zinc selenide (110) covered by aluminum titanate (010)
functional: r2SCAN+rVV10 with HSE06 band edges
valence offset (film less substrate): -2.70 eV
conduction offset (film less substrate): -0.320 eV

ruthenium aluminide (110)/calcium pyrotantalate (110)
functional: r2SCAN+rVV10
shortest distance across: 1.86 Å
interface dipole: 0.914 eV

Fm-3m Yb(100) on Pnma CuSbS2(100)
functional: r2SCAN+rVV10
remark: this method failed a lab check: work of separation
work of separation: 4.00 J/m²

Fm-3m Ag(111) on P-3m1 MgCl2(0001)
functional: r2SCAN+rVV10
remark: this method failed a lab check: work of separation
work of separation: 0.282 J/m²

gallium nitride covered by P0.8La0.2O2.3
functional: r2SCAN with hybrid band edges
remark: a learned potential made the glass; this method failed a lab check: barrier for electrons
electron barrier: 4.56 eV

I4/mmm In(101) on Pnma ZrPtGe(001)
functional: r2SCAN+rVV10
work of separation: 2.30 J/m²
shortest distance across: 2.65 Å
contact potential: -0.822 eV

cuprous oxide (110) covered by Sr2SnS4(100)
functional: r2SCAN+rVV10 with HSE06 band edges
valence offset (film less substrate): -2.27 eV
conduction offset (film less substrate): -0.640 eV

MoTeSe on WTe2
functional: r2SCAN+rVV10 with HSE06 band edges
remark: this method failed a lab check: barrier for holes
hole barrier from the lower sheet into the upper: 0.964 eV